DFT results

Calculations on ScAl3C2O2 (R-3m) with r²SCAN (remark: without LO-TO splitting) yield a highest-frequency Γ mode without LO–TO splitting of 748 cm⁻¹.